| crystal | space group | system | method | density of states within about 0.2 eV of the Fermi level [states/eV per atom] | energy relative to the unstrained cell [meV/atom] | mean in-plane stress, positive in tension [GPa] |
|---|---|---|---|---|---|---|
| Co2TaSi2 | I4/mmm | -2.4% biaxial strain in the (100) plane | SG4 | 0.504 | 18.97 | -10.38 |